{"compound": "wurtzite AlN alloyed with Nd at 8.33% of the cation sites", "system": "stress-free, one quasi-random Al44Nd4N48 cell, single domain", "method": "DFT (PBEsol)", "remark": "not checked against measurements", "piezoelectric constant e33 [C/m²]": 1.63, "piezoelectric constant e31 [C/m²]": -0.65, "piezoelectric constant e15 [C/m²]": -0.40, "piezoelectric constant e31,f of a clamped film [C/m²]": -1.23}
{"compound": "adsorbed SiH3Cl on silicon-terminated MoSi2(10-11) (hexagonal polymorph)", "method": "optB88-vdW//rev-vdW-DF2", "remark": "the same calculation in rev-vdW-DF2 missed its lab check on binding energies", "harmonic free energy of adsorption at 10 Pa (200 °C) [eV]": 0.66, "harmonic free energy of adsorption at 10 Pa (300 °C) [eV]": 0.87, "harmonic free energy of adsorption at 10 Pa (400 °C) [eV]": 1.08}
{"compound": "NbF2Cl2⁺ formation from gas-phase NbF3Cl2 (e⁻ + NbF3Cl2 → NbF2Cl2⁺ + F + 2e⁻)", "method": "r2SCAN-D4//ωB97X-D3(BJ)", "remark": "not checked against measurements", "thermochemical threshold energy at 0 K [eV]": 12.94}
{"compound": "diamond cubic Si", "space_group": "Fd-3m", "system": "interstitial Re, charge 0, spin 1/2, about D2 symmetry, nucleus: Si with 4 Si at 2.35 to 2.39 Å and 1 Re at 2.72 Å, 2.72 Å from the atom with the most spin, mean of 2 alike, the higher in isotropic coupling's size of 2 such", "method": "HSE06 hybrid DFT", "remark": "sensitive to the k-mesh; rough, as it's sensitive to the k-mesh; the isotropic part lacks core polarization", "principal ²⁹Si hyperfine value (smallest in size) [MHz]": 19.8, "principal ²⁹Si hyperfine value (middle in size) [MHz]": 22.3, "principal ²⁹Si hyperfine value (largest in size) [MHz]": 23.0}
{"compound": "polar orthorhombic (Pca21) ZrO2 with 12.5% Ge on the cation sites, the dopants filling adjacent cation planes in turn, normal to the a axis", "system": "stress-free, Zr28Ge4O64 cell, lowest unconstrained path found for polarization reversal in 32 formula units", "method": "r2SCAN+rVV10", "volume per cation site (at the transition state) [Å³]": 33.42, "calculated band gap (at the transition state) [eV]": 4.2}
{"compound": "germanium (Ge)", "space_group": "Fd-3m, #227", "system": "decohesion at a (111) layer of interstitial hydrogen atoms, 7.16 H per nm² or 1 per primitive cell of the plane, neutral cell, cut between atomic planes 2.46 Å apart", "method": "r2SCAN meta-GGA", "remark": "the electronic state may change as the cut opens; the guests' form in the crystal is probably only metastable", "largest atomic magnetic moment (at a rigid opening of 0.65 Å) [μB]": 0.20, "largest atomic magnetic moment (at a rigid opening of 0.9 Å) [μB]": 0.23, "largest atomic magnetic moment (at a rigid opening of 1.4 Å) [μB]": 0.26, "largest atomic magnetic moment (at a rigid opening of 2.2 Å) [μB]": 0.28, "largest atomic magnetic moment (rigidly separated, far apart) [μB]": 0.28}
{"compound": "monolayer SnS in the SnS-type structure", "system": "in a form with the polar displacement along the diagonal, on its own relaxed lattice", "method": "DFT (PBEsol)", "remark": "not checked against measurements", "energy relative to the polar form [meV per 4-atom cell]": 0.65}
{"compound": "N–Br pair (neutral atoms, isolated)", "system": "lowest electronic state found, relative to the separate atoms", "method": "scalar-relativistic Hartree-Fock", "remark": "not checked against measurements", "interaction energy (1.5 Å apart) [eV]": 1.485, "interaction energy (1.6 Å apart) [eV]": 0.433}
{"compound": "monoclinic hafnium oxide", "system": "Au_Hf, charge 0, spin 1/2, about C1 symmetry, nucleus: Au with 4 O at 1.94 to 2.01 Å, part of the defect, 3.01 Å from the atom with the most spin", "method": "PBEsol on HSE06 geometries", "remark": "this charge is never the stable one", "net spin on the atom (in its Voronoi cell) [electrons]": 0.021}
{"compound": "Ga–Sb pair (neutral atoms, isolated)", "system": "lowest electronic state found, head-on collision, by centre-of-mass energy", "method": "scalar-relativistic ωB97M-V", "remark": "not checked against measurements", "distance of closest approach (at 1 eV) [Å]": 1.978, "distance of closest approach (at 3 eV) [Å]": 1.842, "distance of closest approach (at 10 eV) [Å]": 1.624, "distance of closest approach (at 30 eV) [Å]": 1.384, "distance of closest approach (at 100 eV) [Å]": 1.114, "distance of closest approach (at 300 eV) [Å]": 0.887}
{"compound": "nitrogen vacancy near the interface of silicon (001) with Si3N4", "system": "0.5 Å into the Si from interface 2, at a site bonded to 3 Si", "method": "HSE06 hybrid DFT", "remark": "one site in one model; this method missed its lab check", "isotropic Si-29 hyperfine coupling of the atom with the most spin (charge state 0) [MHz]": -164.3}
{"compound": "amorphous multicomponent oxide with In, Ga and Zn cations in a mole ratio of 2:2:1", "system": "Ga atom (neighbours O at 1.82, 1.82, 1.85 and 1.96 Å; nearest metal Ga at 3.17 Å), defect-free, quenched sample 5", "method": "LAK ΔSCF on r2SCAN geometries", "remark": "not checked against measurements; a learned potential made the glass", "core-level Ga 2p binding-energy shift (relative to its element's mean in the defect-free film) [eV]": -0.16}
{"compound": "a single Cu adatom on Mo(110) with W in a quarter of its top layer", "method": "r2SCAN+rVV10", "remark": "the added element's arrangement is assumed", "distance to the nearest W atom (at its lowest site) [Å]": 2.49, "height above the clean surface's outermost atom (at its lowest site) [Å]": 1.88, "Bader charge (at its lowest site) [e]": -0.27, "magnitude of its Hirshfeld spin moment (at its lowest site) [μB]": 0.00}
{"compound": "the gas-phase ligand exchange SnCl4 + Al(C2H5)3 → Sn(C2H5)Cl3 + Al(C2H5)2Cl", "method": "transition-state theory with Eckart tunneling on PW6B95-D3(BJ)//ωB97X-D3(BJ)", "remark": "not checked against measurements; overstated, as the saddle lies below the reactants", "log10 of the rate constant in cm³ molecule⁻¹ s⁻¹ (100 °C, high-pressure limit)": -13.6, "log10 of the rate constant in cm³ molecule⁻¹ s⁻¹ (200 °C, high-pressure limit)": -14.0, "log10 of the rate constant in cm³ molecule⁻¹ s⁻¹ (300 °C, high-pressure limit)": -14.2, "log10 of the rate constant in cm³ molecule⁻¹ s⁻¹ (400 °C, high-pressure limit)": -14.4}
{"compound": "LaAl2", "space_group": "Fd-3m, #227", "system": "single La self-diffusion hop by the vacancy mechanism, 3.52 Å jump with fractional vector 0.25, 0.25, 0.25", "method": "PBEsol + a wind-force scattering model", "remark": "the same calculation in r2SCAN missed its lab check; may not be converged; its sign is often wrong in transition metals", "electron-wind coefficient K, the wind's effective charge times the resistivity (negative if pushed along the electron flow) (current along the jump) [μΩ cm]": -188}
{"compound": "α-cristobalite SiO2(101) with 4.9 single silanols per nm²", "system": "N atom (in C4H13N2Si; bonded to 2 C and Si) of the adsorbed product of the step O-H* + SiH(NMe2)3 → O-SiH(NMe2)2* + HNMe2, coverage 0.61 per nm²", "method": "r2SCAN ΔSCF on r2SCAN+rVV10 geometries", "remark": "not checked against measurements; the product may have lower forms", "core-level N 1s binding-energy shift (relative to N bonded to 2 C and Si in gaseous SiH(NMe2)3) [eV]": 0.50, "initial-state part of the N 1s shift (relative to N bonded to 2 C and Si in gaseous SiH(NMe2)3) [eV]": 0.98, "final-state (screening) part of the N 1s shift (relative to N bonded to 2 C and Si in gaseous SiH(NMe2)3) [eV]": -0.48}